DFT results

formula; space group; case; method; remark; ionisation energy [eV]
Pd2SeS3; Pc, No. 7; sheet, 1 layer; LDA; -; 5.44
Ca2ZrO4; Pbam, No. 55; (100) surface, 14.2 Å film; mTASK; -; 5.47
K2TlPO4; Imm2, No. 44; (100) surface, 14.2 Å film; r2SCAN+D4; -; 5.32
CuGeAsSe; R3m, No. 160; (11-20) surface, 3.9 Å film; vdW-DF2; -; 5.26
SrMnZrN3; -; (110) film, about 9 Å thick (on the ordered crystal's own axes), with Ca for the outermost Sr; r²SCAN; doubtful; 3.27
Cs2InCrI6; Fm-3m, No. 225; (110) surface, 16.6 Å film; HSE06; not the ground state; 6.03
Pb4SSe2Te; R3m, No. 160; (11-20) surface, 6.5 Å film; HSE06; -; 4.89
In4GaAs5; I-4; (100) surface, 9.5 Å film; WC; -; 4.50